{"formula": "amorphous 10:1:1 indium-gallium-zinc oxide", "case": "Ga atom (with a share of the trapped electrons; neighbours O at 1.82, 1.85 and 1.88 Å; nearest metal In at 2.69 Å; 4.02 Å from the defect) at interstitial H (charge -1; as a hydroxyl; nearest metals In at 2.6 Å, In at 2.6 Å, In at 2.8 Å, In at 2.9 Å and Zn at 2.9 Å)", "xc": "r²SCAN ΔSCF", "remark": "not checked against measurements; a learned potential made the glass; metals trap two of the electrons, and in HSE06 such forms are almost never as stable as charge +1; includes a lasting rearrangement of the glass; without the cell's charged background, about 0.2 eV higher per unit of positive charge", "Ga 2p binding energy relative to the average for gallium in the defect-free film [eV]": -0.36}
{"formula": "gallium zinc oxide (amorphous, 1 Ga per 1 Zn)", "case": "Ga atom (neighbours O at 1.84, 1.84 and 1.86 Å; H at 1.61 Å; nearest metal Zn at 2.85 Å; 1.52 Å from the defect) at an O vacancy holding one H (charge +1; as H on metal; the missing O was bonded to 2 Ga and 1 Zn; nearest metals Ga at 1.5 Å, Ga at 2.1 Å, Zn at 2.3 Å, Ga at 3.3 Å and Ga at 3.4 Å)", "xc": "r²SCAN ΔSCF", "remark": "not checked against measurements; a learned potential made the glass; without the cell's charged background, about 0.2 eV higher per unit of positive charge", "Ga 2p binding energy relative to the average for gallium in the defect-free film [eV]": 0.11}
{"formula": "a-HfO2 on a-In3GaZn2O8", "case": "Ga atom (bonded to 4 O at 1.79 to 1.94 Å; 2.4 Å from the defect's centre; 1.1 Å into the amorphous In3GaZn2O8 from the interface) at an O vacancy (charge +2; 0.5 Å into the amorphous In3GaZn2O8 from the interface) in a stack", "xc": "r²SCAN ΔSCF on HSE06 geometries", "remark": "atoms' shifts narrowly missed their lab check; one small model of the interface; includes a wider rearrangement of the stack", "ΔBE(Ga 2p) vs. the interior mean of defect-free amorphous In3GaZn2O8 [eV]": 0.49}
{"formula": "α-Al2O3", "case": "complex of gallium substituting for aluminum and zirconium substituting for aluminum, charge +1, atom: Ga with 6 O at 1.88 to 2.10 Å, part of the defect", "xc": "PBEsol ΔSCF on r²SCAN geometries", "remark": "such values missed their lab check, which had only other elements", "Ga 2p core-level shift with respect to Ga_Al in the 0 charge state [eV]": 0.51}
{"formula": "amorphous 1:4:1 indium-gallium-zinc oxide", "case": "Ga atom (with a share of the trapped electrons; neighbours O at 1.93, 1.97, 2.05 and 2.09 Å; nearest metal Ga at 2.54 Å; 1.73 Å from the defect) at an O vacancy (charge 0; the missing O was bonded to 2 Ga; nearest metals Ga at 1.7 Å, Ga at 1.7 Å, Zn at 2.7 Å, Ga at 2.9 Å and Zn at 3.1 Å)", "xc": "LAK ΔSCF on r²SCAN geometries", "remark": "not checked against measurements; a learned potential made the glass", "Ga 2p binding energy relative to the average for gallium in the defect-free film [eV]": -0.40}
{"formula": "amorphous In-Ga-Zn oxide (In:Ga:Zn = 1:2:1)", "case": "Ga atom (neighbours O at 1.84, 1.85 and 1.86 Å; H at 1.62 Å; nearest metal Zn at 3.00 Å; 1.62 Å from the defect) at an O vacancy holding two H (charge +2; as one H on metal and a hydroxyl; the missing O was bonded to 2 Ga and 1 Zn; nearest metals Ga at 1.7 Å, Zn at 2.1 Å, Ga at 2.9 Å, Ga at 3.1 Å and Zn at 3.3 Å)", "xc": "LAK ΔSCF on r²SCAN geometries", "remark": "not checked against measurements; a learned potential made the glass; includes a lasting rearrangement of the glass; without the cell's charged background, about 0.2 eV higher per unit of positive charge", "Ga 2p binding energy relative to the average for gallium in the defect-free film [eV]": 0.00}
{"formula": "pseudomorphic AlAs on GaAs(001)", "case": "Ga atom (bonded to 4 As at 2.46 Å; 7.8 Å into the GaAs from the interface) in a stack", "xc": "HSE06 ΔSCF", "remark": "atoms' shifts narrowly missed their lab check; one small model of the interface", "Ga 2p CLS vs. mean BE inside GaAs [eV]": 0.00}
{"formula": "amorphous Al2O3 on amorphous InGa3Zn2O8", "case": "Ga atom (bonded to 4 O at 1.85 to 1.97 Å; 3.0 Å from the defect's centre; 0.1 Å into the amorphous Al2O3 from the interface) at an O vacancy (charge +2; 1.9 Å into the amorphous Al2O3 from the interface) in a stack", "xc": "PBEsol ΔSCF on HSE06 geometries", "remark": "atoms' shifts narrowly missed their lab check; one small model of the interface", "ΔBE (Ga 2p, same atom, with defect minus without) [eV]": 0.77, "initial-state Ga 2p binding energy shift relative to the same atom in the defect-free structure [eV]": 0.84, "core-hole screening contribution to the Ga 2p shift with respect to the same atom in the absence of the defect [eV]": -0.07}
{"formula": "gallium zinc oxide (amorphous, 2 Ga per 1 Zn)", "case": "Ga atom (neighbours O at 1.83, 1.87 and 1.92 Å; H at 1.65 Å; nearest metal Ga at 3.09 Å; 1.62 Å from the defect) at an O vacancy holding one H (charge -1; as H on metal; the missing O was bonded to 2 Ga and 2 Zn; nearest metals Ga at 1.6 Å, Ga at 2.1 Å, Zn at 2.4 Å, Zn at 3.3 Å and Zn at 3.4 Å)", "xc": "LAK ΔSCF on r²SCAN geometries", "remark": "not checked against measurements; a learned potential made the glass; metals trap two of the electrons; includes a lasting rearrangement of the glass; without the cell's charged background, about 0.2 eV higher per unit of positive charge", "Ga 2p binding energy relative to the average for gallium in the defect-free film [eV]": -0.03}
{"formula": "indium gallium oxide (amorphous, 1 In per 5 Ga)", "case": "Ga atom (neighbours O at 1.81, 1.83, 1.86 and 1.87 Å; nearest metal Ga at 3.02 Å; 2.45 Å from the defect) at interstitial H (charge +1; as a hydroxyl; nearest metals Ga at 2.4 Å, Ga at 2.5 Å, Ga at 2.6 Å, Ga at 3.0 Å and Ga at 3.4 Å)", "xc": "LAK ΔSCF on r²SCAN geometries", "remark": "not checked against measurements; a learned potential made the glass; without the cell's charged background, about 0.2 eV higher per unit of positive charge", "Ga 2p binding energy relative to the average for gallium in the defect-free film [eV]": 0.13}
{"formula": "amorphous 2:3:1 indium-gallium-zinc oxide", "case": "Ga atom (neighbours O at 1.84, 1.88 and 1.88 Å; H at 1.54 Å; nearest metal Ga at 2.96 Å; 1.54 Å from the defect) at an O vacancy holding one H (charge -1; as H on metal; the missing O was bonded to 1 In and 2 Ga; nearest metals Ga at 1.7 Å, In at 1.8 Å, Ga at 2.1 Å, Ga at 3.0 Å and Ga at 3.5 Å)", "xc": "r²SCAN ΔSCF", "remark": "not checked against measurements; a learned potential made the glass; the structure isn't a minimum in HSE06; metals trap two of the electrons, and in HSE06 such forms are almost never as stable as charge +1; includes a lasting rearrangement of the glass; without the cell's charged background, about 0.2 eV higher per unit of positive charge", "Ga 2p binding energy relative to the average for gallium in the defect-free film [eV]": 0.17}